SOGGA run on TiTa2B4 (Immm) finished: average DOS within approximately ±0.4 eV of the Fermi level = 0.192 states/eV per atom